First-principles data

| compound | symmetry | system | theory | remark | result |
|---|---|---|---|---|---|
| Y5ScWO12 | P1 | - | PET-MAD-S 1.6 (machine-learned potential) | - | B$_0$ 149 GPa |
| CrTiNa$_2$Se$_4$ | P2/m | - | r²SCAN+rVV10 | doubtful: the cells may be in different spin or electronic states, so their differences needn't come from the stated change | density of states within about 0.2 eV of the Fermi energy 0.290 states/eV per atom |
| PtSn$_2$Se$_6$ | P$\bar{3}$1m | (0001) plane strained biaxially by +0.75% | HSE06 | - | calculated bandgap 1.4 eV |
| Hf$_2$CSn | R$\bar{3}$m | - | PBEsol | - | room-temperature resistivity 22 micro-ohm cm |
| GaCa$_2$Si$_3$ | Pmm2 | - | r²SCAN+SOC | - | atomic volume 21 Å^3/atom |
| NiSrF$_6$ | R$\bar{3}$m | (11$\bar{2}$0) plane strained biaxially by -1.5% | r²SCAN+rVV10 | - | strain-induced change in total energy 2.502 meV per atom; average in-plane stress (σ$_{xx}$ + σ$_{yy}$)/2 (tensile > 0) -2.362 GPa |
| Al$_4$PtRh$_3$ | P4/mmm | - | PBEsol | - | lowest optical-branch frequency at the BZ center (negative for an imaginary mode) 79.29 cm-1 |
| Bi$_3$Y$_3$La$_3$TeSe$_2$ | Cm | - | r2SCAN | - | ρ 7.120 g/cm^3; average distance from each atom to its closest neighbor 3.057 angstrom; a 7.716 angstrom; lattice constant b 13.33 angstrom; unit cell dimension c 7.681 angstrom; β (conventional cell) 109.6 ° |